{"formula": "ordered Ta0.5Nb0.5Ru", "sg": "P4/mmm, no. 123", "xc": "DFT-PBE", "bulk modulus [GPa]": 235}
{"formula": "ReSeTe", "sg": "P-6m2, no. 187", "xc": "rev-vdW-DF2", "volume [Å^3/atom]": 22.8}
{"formula": "Cu3NbS2Se2", "sg": "Cmm2, no. 35", "xc": "GLLB-SC", "direction-averaged hole mass mh (harmonic mean) [m_0]": 0.651}
{"formula": "C2Ti3 MXene", "sg": "P63/mmc, no. 194", "case": "P = 2 GPa", "xc": "PET-OMat-S (machine-learned potential)", "volume [Å^3/atom]": 12.2}
{"formula": "PbRuS4", "sg": "Cmmm, no. 65", "case": "at the lattice parameters of RuPtS4", "xc": "DFT-PBEsol", "⟨dNN⟩ [Å]": 2.258, "average of the 6 shortest interatomic distances from the Pb site [Å]": 2.444}
{"formula": "C2Hf5N3", "sg": "R-3m, no. 166", "case": "-3% (0001) biaxial strain", "xc": "DFT-PBE", "strain perpendicular to the (0001) plane [%]": 1.974}
{"formula": "ZrS3 (zirconium trisulfide)", "case": "freestanding sheet", "xc": "DFT (r2SCAN)", "theoretical electronic band gap [eV]": 1.44}
{"formula": "4H-zinc sulfide", "case": "P63mc before relaxation", "xc": "DFT-PBEsol", "ρ [g/cm^3]": 4.210, "⟨dNN⟩ [Å]": 2.319, "a [Å]": 3.785, "lattice parameter c [Å]": 12.39, "minimum nearest-neighbour distance for Zn [Å]": 2.318, "lab value": "a = 3.82, c = 12.48 Å (4H); ZnS (phase not stated): density 4.08 g/cm³ (CVD)"}
{"formula": "HfO8Ti2Zr", "sg": "Pm, no. 6", "case": "+3% uniaxial deformation along [010], cell otherwise fixed", "xc": "DFT-PBEsol", "remark": "doubtful", "direction-averaged hole mass mh (harmonic mean) [m_0]": 2.117}
{"formula": "Br6MgSn", "case": "freestanding sheet", "xc": "LDA+U", "CBM depth below vacuum [eV]": 5.18}
{"formula": "ordered CdSe0.75Te0.25", "sg": "P3m1, no. 156", "case": "+1.2% (0001) biaxial strain", "xc": "DFT (LDA)", "volume [Å^3/atom]": 29.2}
{"formula": "ordered MgS0.5Se0.5", "sg": "P-4m2, no. 115", "case": "under uniaxial strain of +1% in the [110] direction", "xc": "DFT-PBEsol", "elastic strain energy [meV atom⁻¹]": 0.200, "uniaxial stress (tension positive) [GPa]": 0.274}